r2SCAN-L predicts that a (101)-oriented Sc₂TiRh₃ surface (P4/mmm) (11.9 Å film) (remark: doubtful: it includes the strain energy of another functional's geometry) has a surface energy per unit area of 1.99 J m-2.

r2SCAN+SOC predicts that Y substituting for V in CV2 (P-3m1) (1 in 18) has an electronic DOS in a window of about ±0.4 eV centered on the Fermi energy of 0.609 states/eV per atom.

PBEsol gives a neutral Ga vacancy (4-fold site) in Ba2Sr3InGa5 (P-6m2) (33-atom cell, from the pure elements) a ΔE_f of 1.50 eV.

WC predicts that a slab cut parallel to the (101̄1) plane of Na₂Li₂PbSb₂ (about 8 Å thick (on the ordered crystal's own axes), with In for the outermost Li) has a VBM depth below vacuum of 4.00 eV.

PET-OMAD-S (machine-learned potential) predicts that VRuAg₂ (P4/nmm) has a bulk modulus K of 144 GPa.

HSEsol gives a (001)-oriented SiGe surface (Fmmm) (14.6 Å film, hydrogen-capped) a VBM depth below vacuum of 4.60 eV.

PBEsol gives 2H-strontium nickelate a heat of formation of -1.76 eV/atom.

r²SCAN gives a neutral Ga-on-In antisite (site 4 of 7) in In₇GaP₇Sb (Cm) (32-atom cell, from the pure elements) a ΔE_f of -0.35 eV.

PBEsol predicts that a (112̄0)-oriented TaSnSe₂ surface (P6₃/mmc) (6.8 Å film) has an electronic DOS in a window of about ±0.2 eV centered on the Fermi energy of 0.379 states/eV per atom.

HSE06 gives a Na dopant on a K site in orthorhombic potassium niobium oxide (1 in 6) a theoretical largest energy gap near the Fermi level of 3.611 eV and a theoretical energy gap between occupied and unoccupied states of 3.611 eV.

PBEsol gives Sr₃CoC₃N₃ (P6₃/m) a cell volume per atom of 17.2 Å3/atom.

HSE06+D3(BJ) gives Hg substituting for Sb in SbAsS3 (Pnma) (1 in 8) (remark: doubtful: the cells may differ in a second way, such as a distortion that only some of them made, so their differences needn't come from the stated change) a theoretical largest energy gap near the Fermi level of 1.837 eV and a theoretical energy gap between occupied and unoccupied states of 0.000 eV. Experimentally, SbAsS3 (amorphous) has an optical gap of 1.87 eV (film, 298 K, indirect allowed Tauc fit, after 532 nm laser illumination, optical transmission).

GFN1-xTB (tight binding) predicts that a Sn dopant on a C site in Ge₆Si₃C (I4̄m2) (1 in 5) has an electronic DOS in a window of about ±0.4 eV centered on the Fermi energy of 0.096 states/eV per atom.

rVV10 gives Hf₃Ti₂Se₈Te₂ (Cm) an electronic DOS in a window of about ±0.4 eV centered on the Fermi energy of 0.332 states/eV per atom, a Hill shear modulus of 20.04 GPa, a VRH-averaged elastic modulus E of 49.91 GPa and a ν_H of 0.245.

r²SCAN gives a (010)-oriented La₂ScTiO₆ surface (P2₁/c) (5.7 Å film) a magnetization M of 0.10 μ_B/atom.

r²SCAN predicts that HfZrSn₂S₈ (C2/m) has a harmonic average of the effective mass of holes over crystal directions of 0.733 m0 and a mixing energy relative to ZrSnS₄ and HfSnS₄ in the Imma structure of 0.163 meV per atom.